First-principles data

Fe7Mn [#139], (100) surface plane, 9.9 Å slab
functional: BEEF-vdW
total magnetic moment per atom: 2.17 μB/atom

Hf6Fe5Ni [Immm], (001) surface, 6.6 Å film
functional: DFT (r2SCAN)
remark: doubtful
WF: 4.34 eV

YPd2Au8, (100) film, about 7 Å thick (on the ordered crystal's own axes)
functional: rev-vdW-DF2
remark: doubtful
near-Fermi-level density of states (DOS, window half-width ≈ 0.2 eV): 0.434 states/eV per atom

BiYMg2O6 [#146], point defect Sb_{Bi}, site fraction 1/4
functional: HISS
theoretical largest gap near EF: 4.314 eV
theoretical HOMO-LUMO energy gap ΔEHL: 4.314 eV

Ca2Ir2In, (100) film, about 10 Å thick (on the ordered crystal's own axes)
functional: DFT (PBEsol)
unit-cell edge length a: 4.531 Å
lattice constant b: 6.863 Å
mean nearest-neighbor separation: 2.668 Å
distance between the outermost atomic planes: 9.423 Å

B2 NiMn [Pm-3m]
functional: WC
near-Fermi-level density of states (DOS, window half-width ≈ 0.4 eV): 0.807 states/eV per atom
spin polarization P close to the Fermi level: -41.42 %
highest spin magnetic moment among all atomic sites: 3.371 μ_B

GaPd6Zr [#123], neutral point defect Vac_{Pd} (next to 8 Pd and 4 Zr), 32-atom simulation cell
functional: hybrid DFT (HSE06)
near-Fermi-level density of states (DOS, window half-width ≈ 0.4 eV): 0.208 states/eV per atom

WP2 [C2/m], (010) surface, 6.3 Å film
functional: SOGGA
remark: doubtful: it includes the strain energy of another functional's geometry
surface energy per unit area: 2.21 J/m^2

AlPd2Y3 [#123]
functional: DFT (r2SCAN)
formation energy per atom: -0.76 eV per atom

In2Mg [#15], (001) surface plane, 13.7 Å slab
functional: hybrid DFT (HSE06)
theoretical E_gap: 0.00 eV

ZrSc4N4 [#87], neutral point defect Vac_{Zr}, 36-atom cell, μi = μi(pure element)
functional: DFT (r2SCAN)
defect formation energy: 3.16 eV

In4AuPdLa12 [#189]
functional: MACE-MPA-0 (machine-learned potential)
formation energy per atom: -0.43 eV per atom

Bi5TiLa3 [#193], point defect Sc_{La}, site fraction 1/12
functional: DFT (PBEsol)
remark: doubtful
near-Fermi-level density of states (DOS, window half-width ≈ 0.4 eV): 0.453 states/eV per atom

GaAgS2 [#31], (100) surface plane, 3.9 Å slab
functional: hybrid DFT (HSE06)
theoretical direct band gap: 3.131 eV
experimental value: bulk GaAgS2 (chalcopyrite, I-42d): band gap = 2.55 eV

Sr4Ir2CdIn3 [Cm]
functional: r2SCAN+SOC
near-Fermi-level density of states (DOS, window half-width ≈ 0.4 eV): 0.619 states/eV per atom

Ru8Ir [#12]
functional: DFT (r2SCAN)
unit-cell edge length a: 8.898 Å
lattice constant b: 8.054 Å
unit-cell edge length c: 3.795 Å
theoretical density: 13.51 g/cm^3
mean nearest-neighbor separation: 2.671 Å
mean Ir–neighbor distance (12 nearest neighbors): 2.692 Å